compound & system & method & remark & result \\
\hline
α-cristobalite SiO2(101) with 4.9 single silanols per nm² & C atom (in C5HCuF6O2; bonded to O and 2 C; one of 2 alike) of the adsorbed product of the step O-H* + Cu(hfac)2 → O-Cu(hfac)* + Hhfac, coverage 0.61 per nm² & PBEsol ΔSCF on r2SCAN+rVV10 geometries & not checked against measurements; the product may have lower forms; less sure, as electrons probably drifted into a level that the hole pulls down & core-level C 1s binding-energy shift (relative to C bonded to 4 H in gaseous CH4) 2.68 eV \\
amorphous InGaZnO$_4$ surface with OH at an areal density of 6.9 nm⁻² & C atom (in C12H29N3Ta; bonded to 2 H, N and C; one of 4 alike) of the adsorbed product of the step O-H* + Ta(NtBu)(NEt2)3 → O-Ta(NtBu)(NEt2)2* + HNEt2, θ = 0.86 nm⁻² & r2SCAN ΔSCF on r2SCAN+rVV10 geometries & not checked against measurements; one small patch, and a learned potential made the glass; the surface is metastable, as it has a lower form; the product may have lower forms & core-level C 1s binding-energy shift (relative to C bonded to 2 H, N and C in gaseous Ta(NtBu)(NEt2)3, a mean over 6 such atoms) -0.57 eV; initial-state part of the C 1s shift (relative to C bonded to 2 H, N and C in gaseous Ta(NtBu)(NEt2)3, a mean over 6 such atoms) 0.28 eV; final-state (screening) part of the C 1s shift (relative to C bonded to 2 H, N and C in gaseous Ta(NtBu)(NEt2)3, a mean over 6 such atoms) -0.85 eV \\